* Ba2TmCu3O6 in P4/mmm, (101) surface, 3.6 Å film: PBEsol+DMFT maximum long-time d-shell magnetic moment in the paramagnetic phase 0.000 μB, largest unscreened (instantaneous) d-shell local moment 0.232 μB, quasiparticle mass enhancement factor m*/m_b 1.000
* Zr2FeIn in P4/mmm, No. 123: PBEsol+DMFT maximum long-time d-shell magnetic moment in the paramagnetic phase 0.739 μB, largest unscreened (instantaneous) d-shell local moment 1.835 μB, quasiparticle mass enhancement factor m*/m_b 1.670
* CoCu in R-3m: PBEsol+DMFT maximum long-time d-shell magnetic moment in the paramagnetic phase 0.821 μB, largest unscreened (instantaneous) d-shell local moment 1.620 μB
* Hf2MnCo3 in R-3m: PBEsol+DMFT maximum long-time d-shell magnetic moment in the paramagnetic phase 2.077 μB, largest unscreened (instantaneous) d-shell local moment 2.734 μB
* MnPd4CuNi3 in Fmm2, No. 42: PBEsol+DMFT maximum long-time d-shell magnetic moment in the paramagnetic phase 3.851 μB, largest unscreened (instantaneous) d-shell local moment 3.960 μB
* PtNiCu2 in I-4m2, No. 119, point defect Co(Cu) (site 1 of 2), 10% Co: PBEsol+DMFT maximum long-time d-shell magnetic moment in the paramagnetic phase 1.497 μB, largest unscreened (instantaneous) d-shell local moment 1.847 μB
* KRuO3 in R-3m: PBEsol+DMFT maximum long-time d-shell magnetic moment in the paramagnetic phase 0.276 μB, largest unscreened (instantaneous) d-shell local moment 1.617 μB, quasiparticle mass enhancement factor m*/m_b 1.258
* Ca3CrN3 in Cmcm, No. 63, neutral point defect V(Ca) (site 1 of 2), 28-atom cell: PBEsol+DMFT maximum long-time d-shell magnetic moment in the paramagnetic phase 0.952 μB, largest unscreened (instantaneous) d-shell local moment 1.809 μB
* Co2Pt3(110) surface in I4/mmm, No. 139, 3.8 Å film: PBEsol+DMFT maximum long-time d-shell magnetic moment in the paramagnetic phase 1.785 μB, largest unscreened (instantaneous) d-shell local moment 1.984 μB, quasiparticle mass enhancement factor m*/m_b 5.388
* HfWNiSi3 in Pm, No. 6: PBEsol+DMFT maximum long-time d-shell magnetic moment in the paramagnetic phase 0.063 μB, largest unscreened (instantaneous) d-shell local moment 1.017 μB, quasiparticle mass enhancement factor m*/m_b 1.102
* InRhF6 in R-3, No. 148, point defect Co(Rh), 1 in 4: PBEsol+DMFT maximum long-time d-shell magnetic moment in the paramagnetic phase 2.856 μB, largest unscreened (instantaneous) d-shell local moment 2.879 μB
* MnNi2Zn in Fm-3m, No. 225: PBEsol+DMFT maximum long-time d-shell magnetic moment in the paramagnetic phase 3.507 μB, largest unscreened (instantaneous) d-shell local moment 3.655 μB
* α-dicobalt silicide, point defect Fe(Si), 25% Fe: PBEsol+DMFT maximum long-time d-shell magnetic moment in the paramagnetic phase 2.146 μB, largest unscreened (instantaneous) d-shell local moment 2.509 μB
* ScTiIr(001) surface in Pnma, No. 62, 7.7 Å film: PBEsol+DMFT maximum long-time d-shell magnetic moment in the paramagnetic phase 0.322 μB, largest unscreened (instantaneous) d-shell local moment 1.642 μB, quasiparticle mass enhancement factor m*/m_b 1.139
* ScTiNi2 in P4/mmm, No. 123, point defect Pt(Ni), 12.5% Pt: PBEsol+DMFT maximum long-time d-shell magnetic moment in the paramagnetic phase 0.145 μB, largest unscreened (instantaneous) d-shell local moment 1.627 μB
* Mn2Te3 in P6_3/mcm, No. 193: PBEsol+DMFT maximum long-time d-shell magnetic moment in the paramagnetic phase 3.132 μB, largest unscreened (instantaneous) d-shell local moment 3.366 μB
* Mg3Rh2Cu in P4/mmm, No. 123: PBEsol+DMFT maximum long-time d-shell magnetic moment in the paramagnetic phase 0.036 μB, largest unscreened (instantaneous) d-shell local moment 0.970 μB, quasiparticle mass enhancement factor m*/m_b 1.077
* TiNbCo2Pt2Al2 in C222, No. 21: PBEsol+DMFT maximum long-time d-shell magnetic moment in the paramagnetic phase 0.488 μB, largest unscreened (instantaneous) d-shell local moment 1.713 μB, quasiparticle mass enhancement factor m*/m_b 1.601
* Ti6PdSb in Pm-3, No. 200, point defect Co(Pd), 1 in 4: PBEsol+DMFT maximum long-time d-shell magnetic moment in the paramagnetic phase 0.189 μB, largest unscreened (instantaneous) d-shell local moment 1.680 μB
* L12 Ni3In: PBEsol+DMFT maximum long-time d-shell magnetic moment in the paramagnetic phase 0.194 μB, largest unscreened (instantaneous) d-shell local moment 0.998 μB
* Co3PdNi2(11-20) surface in P-6m2, No. 187, 3.8 Å film: PBEsol+DMFT maximum long-time d-shell magnetic moment in the paramagnetic phase 1.868 μB, largest unscreened (instantaneous) d-shell local moment 1.969 μB
* MnAlSi(110) surface in I4mm, No. 107, 8.5 Å film: PBEsol+DMFT maximum long-time d-shell magnetic moment in the paramagnetic phase 2.284 μB, largest unscreened (instantaneous) d-shell local moment 2.801 μB
* Ba2NiO4(001) surface in I4/mmm, No. 139, 6.4 Å film: PBEsol+DMFT maximum long-time d-shell magnetic moment in the paramagnetic phase 0.214 μB, largest unscreened (instantaneous) d-shell local moment 1.246 μB, quasiparticle mass enhancement factor m*/m_b 1.242
* TiCo3(0001) surface in P6_3/mmc, No. 194, 6.2 Å film: PBEsol+DMFT maximum long-time d-shell magnetic moment in the paramagnetic phase 0.523 μB, largest unscreened (instantaneous) d-shell local moment 1.627 μB, quasiparticle mass enhancement factor m*/m_b 1.792
* LaScNiS3 in P2_1/m, No. 11, point defect P(S) (4-fold site), 1 in 12: PBEsol+DMFT maximum long-time d-shell magnetic moment in the paramagnetic phase 0.149 μB, largest unscreened (instantaneous) d-shell local moment 0.996 μB
* Ni3TeO6-type Mn2FeWO6: PBEsol+DMFT maximum long-time d-shell magnetic moment in the paramagnetic phase 4.814 μB, largest unscreened (instantaneous) d-shell local moment 4.833 μB
* Fe3Ge in Fm-3m, Ag substituting for Fe (next to 4 Fe and 4 Ge), 16.7% Ag: PBEsol+DMFT maximum long-time d-shell magnetic moment in the paramagnetic phase 2.302 μB, largest unscreened (instantaneous) d-shell local moment 2.576 μB
* Ni4CuIn in F-43m, No. 216: PBEsol+DMFT (remark: not the ground state) maximum long-time d-shell magnetic moment in the paramagnetic phase 0.150 μB, largest unscreened (instantaneous) d-shell local moment 1.001 μB
* tetragonal Fe2B in I4/mcm, Ge substituting for Fe, 1 in 16: PBEsol+DMFT maximum long-time d-shell magnetic moment in the paramagnetic phase 1.188 μB, largest unscreened (instantaneous) d-shell local moment 2.064 μB
* Fe2CoGe in F-43m, No. 216: PBEsol+DMFT maximum long-time d-shell magnetic moment in the paramagnetic phase 2.458 μB, largest unscreened (instantaneous) d-shell local moment 2.683 μB
* CrFe4Ir4 in I4/mmm: PBEsol+DMFT maximum long-time d-shell magnetic moment in the paramagnetic phase 1.573 μB, largest unscreened (instantaneous) d-shell local moment 2.329 μB, quasiparticle mass enhancement factor m*/m_b 2.866
* Ta6Co12AsP11 in P31m, No. 157: PBEsol+DMFT maximum long-time d-shell magnetic moment in the paramagnetic phase 0.106 μB, largest unscreened (instantaneous) d-shell local moment 1.359 μB